DFT results

SrAsP2 (space group C2/m, No. 12) / DFT-r2SCAN / size of the As NMR quadrupolar coupling CQ 133 MHz / max. NQR freq. (As) 66.8 MHz / principal EFG component Vzz at the P site -11.8 ×10²¹ V/m² / asymmetry parameter of the electric field gradient at P 0.69
BaScF6 (space group R-3m) / DFT-r2SCAN / size of the Sc NMR quadrupolar coupling CQ 15.0 MHz / max. NQR freq. (Sc) 3.21 MHz / principal EFG component Vzz at the F site 6.28 ×10²¹ V/m² / asymmetry parameter of the electric field gradient at F 0.39
Ga4Cu2NiCa (space group R-3m, No. 166) / DFT-r2SCAN / size of the Ni NMR quadrupolar coupling CQ 3.60 MHz / max. NQR freq. (Ni) 1.80 MHz / principal EFG component Vzz at the Cu site 0.23 ×10²¹ V/m² / asymmetry parameter of the electric field gradient at Cu 0.00 / size of the Cu NMR quadrupolar coupling CQ 1.22 MHz / max. NQR freq. (Cu) 0.611 MHz
VHg3S2F6 (space group C2/m, No. 12) / r2SCAN+U+rVV10 / size of the S NMR quadrupolar coupling CQ 12.3 MHz / max. NQR freq. (S) 6.19 MHz
Ta2SrN4 (space group Cmcm, No. 63) / DFT-r2SCAN / size of the Ta NMR quadrupolar coupling CQ 1159 MHz / max. NQR freq. (Ta) 240 MHz
Li3LuS3 (space group R-3) / DFT-r2SCAN / size of the Lu NMR quadrupolar coupling CQ 129 MHz / max. NQR freq. (Lu) 27.7 MHz / principal EFG component Vzz at the S site 1.45 ×10²¹ V/m² / asymmetry parameter of the electric field gradient at S 0.88 / size of the S NMR quadrupolar coupling CQ 2.43 MHz / max. NQR freq. (S) 1.36 MHz
BiIn6La (space group Cmmm, No. 65) / DFT-r2SCAN / size of the Bi NMR quadrupolar coupling CQ 360 MHz / max. NQR freq. (Bi) 56.3 MHz
AlZnNi3Ca (space group P2/m, No. 10) / DFT-r2SCAN / size of the Zn NMR quadrupolar coupling CQ 19.4 MHz / max. NQR freq. (Zn) 5.64 MHz / principal EFG component Vzz at the Al site 3.21 ×10²¹ V/m² / asymmetry parameter of the electric field gradient at Al 0.02 / size of the Al NMR quadrupolar coupling CQ 11.4 MHz / max. NQR freq. (Al) 3.42 MHz
LaSrN4 (space group C2, No. 5) / DFT-r2SCAN / size of the La NMR quadrupolar coupling CQ 44.9 MHz / max. NQR freq. (La) 9.43 MHz
Zr2AsSe6 (space group C2/m, No. 12) / r2SCAN+rVV10 / size of the As NMR quadrupolar coupling CQ 32.6 MHz / max. NQR freq. (As) 16.3 MHz
Ti5Ge2As2 (space group Cmce, No. 64) / DFT-r2SCAN / size of the As NMR quadrupolar coupling CQ 35.9 MHz / max. NQR freq. (As) 19.4 MHz
PdCsS (space group C2/m, No. 12) / r2SCAN+rVV10 / size of the S NMR quadrupolar coupling CQ 21.0 MHz / max. NQR freq. (S) 10.5 MHz
In9Co2Ba (space group P6/mmm, No. 191) / DFT-r2SCAN / size of the Co NMR quadrupolar coupling CQ 16.5 MHz / max. NQR freq. (Co) 3.54 MHz
Fe3MoHf2 (space group R-3m, No. 166) / DFT-r2SCAN / size of the Mo NMR quadrupolar coupling CQ 1.46 MHz / max. NQR freq. (Mo) 0.439 MHz / principal EFG component Vzz at the Fe site -2.98 ×10²¹ V/m² / asymmetry parameter of the electric field gradient at Fe 0.19
La3S4 (space group I-43d) / DFT-r2SCAN / size of the S NMR quadrupolar coupling CQ 2.47 MHz / max. NQR freq. (S) 1.23 MHz
Bi2AlTi4 (space group I4/mcm, No. 140) / DFT-r2SCAN / size of the Al NMR quadrupolar coupling CQ 2.82 MHz / max. NQR freq. (Al) 0.846 MHz / principal EFG component Vzz at the Bi site -9.46 ×10²¹ V/m² / asymmetry parameter of the electric field gradient at Bi 0.93 / size of the Bi NMR quadrupolar coupling CQ 96.5 MHz / max. NQR freq. (Bi) 14.9 MHz
C10H17Cl5ORuS2 (space group P-1, No. 2) / r2SCAN+rVV10 / size of the O NMR quadrupolar coupling CQ 0.408 MHz / max. NQR freq. (O) 0.122 MHz
SnLaCa2N (space group P4/mmm, No. 123) / DFT-r2SCAN / size of the La NMR quadrupolar coupling CQ 137 MHz / max. NQR freq. (La) 29.4 MHz / principal EFG component Vzz at the Sn site 1.16 ×10²¹ V/m² / asymmetry parameter of the electric field gradient at Sn 0.00 / principal EFG component Vzz at the N site -2.44 ×10²¹ V/m² / asymmetry parameter of the electric field gradient at N 0.00
NbK2CsO4 (space group I-42m, No. 121) / DFT-r2SCAN / size of the K NMR quadrupolar coupling CQ 6.39 MHz / max. NQR freq. (K) 3.19 MHz / principal EFG component Vzz at the Nb site 1.67 ×10²¹ V/m² / asymmetry parameter of the electric field gradient at Nb 0.00 / size of the Nb NMR quadrupolar coupling CQ 12.9 MHz / max. NQR freq. (Nb) 2.15 MHz
La2Ga3Ge (space group P-6m2) / DFT-r2SCAN / size of the Ge NMR quadrupolar coupling CQ 35.3 MHz / max. NQR freq. (Ge) 5.89 MHz
NbZrSc2N4 (space group P2/m, No. 10) / DFT-r2SCAN / size of the Nb NMR quadrupolar coupling CQ 12.7 MHz / max. NQR freq. (Nb) 1.95 MHz
NaMgPSO3·9H2O (space group P21) / r2SCAN+rVV10 / size of the S NMR quadrupolar coupling CQ 25.8 MHz / max. NQR freq. (S) 12.9 MHz
CsScGeTe3 (space group P21/m) / r2SCAN+rVV10 / size of the Sc NMR quadrupolar coupling CQ 3.69 MHz / max. NQR freq. (Sc) 0.745 MHz / principal EFG component Vzz at the Ge site -6.21 ×10²¹ V/m² / asymmetry parameter of the electric field gradient at Ge 0.43 / size of the Ge NMR quadrupolar coupling CQ 29.4 MHz / max. NQR freq. (Ge) 4.83 MHz
Rb2CuFeCl6 (space group Fm-3m) / r2SCAN+U / size of the Cu NMR quadrupolar coupling CQ 6.64 MHz / max. NQR freq. (Cu) 3.32 MHz / principal EFG component Vzz at the Fe site 0.043 ×10²¹ V/m² / asymmetry parameter of the electric field gradient at Fe 0.00 / principal EFG component Vzz at the Cl site 16.2 ×10²¹ V/m² / asymmetry parameter of the electric field gradient at Cl 0.00